Simulation summary

Within PBEsol+D3, the (100) surface of Ga2AlAs3 (space group C2) (18.0 Å film) is found to have an ionization potential of 4.97 eV.
A (010)-oriented surface of GeO2 (space group Pna2_1, No. 33) (7.2 Å film) was studied in BEEF-vdW, where its ionization potential equals 8.21 eV.
Within HSE06, a (001)-oriented surface of Sr5O4 (space group I4/m, No. 87) (10.4 Å film) is found to have an ionization potential of 2.28 eV.
Within HSE06, a (100)-oriented surface of Cs2CuAuI6 (space group I4/mmm, No. 139) (8.1 Å film) is found to have an ionization potential of 6.55 eV.
Within r2SCAN+D3(BJ), a freestanding sheet of VPt2SSe5 (space group Cm, No. 8) (2 layers) (remark: doubtful) is found to have an ionization potential of 5.51 eV.
Within HSE06, a (100)-oriented surface of KP (space group P2_12_12_1, No. 19) (15.0 Å film) is found to have an ionization potential of 2.50 eV.
Within HSE06, the point defect Te_S^0 in a sheet of Hf3S3Se2Te (36-atom cell) (remark: doubtful) is found to have an ionization potential of 5.93 eV.
Within HSE06, a freestanding sheet of MnPtSe4 (space group C2/m, No. 12) (1 layer) (remark: not the ground state) is found to have an ionization potential of 5.55 eV.
Within PBEsol, a (001)-oriented surface of ScSbO4 (space group P2_1/c, No. 14) (5.3 Å film) is found to have an ionization potential of 6.95 eV.
Within HISS, a freestanding sheet of SnZnS2 (space group P6_3mc, No. 186) (1 layer) (remark: doubtful) is found to have an ionization potential of 4.74 eV.
A (100)-oriented surface of Ba2CaB2S6 (space group C2/m, No. 12) (9.9 Å film) was studied in MS-PBEl, where its ionization potential equals 4.32 eV.
A (010)-oriented surface of In2Al3P3As2 (space group Imm2, No. 44) (8.1 Å film) was studied in PBEsol, where its ionization potential equals 5.18 eV.
Within HSE06+D3(BJ), a freestanding sheet of CuRuBr6 (space group C2/m, No. 12) (1 layer) (remark: doubtful: this k-mesh is coarse for a metal) is found to have an ionization potential of 6.94 eV.
Within r2SCAN, the (11-20) surface of Ti2FeCoSb2 (space group R3m) (8.2 Å film) (remark: doubtful) is found to have an ionization potential of 4.24 eV.
The (100) surface of Ca2CrN3 (space group P-1) (9.4 Å film) was studied in PBEsol, where its ionization potential equals 2.67 eV.
Within vdW-DF3-opt1, a (100)-oriented surface of CsCaBr3 (space group Cmcm, No. 63) (8.6 Å film) is found to have an ionization potential of 5.99 eV.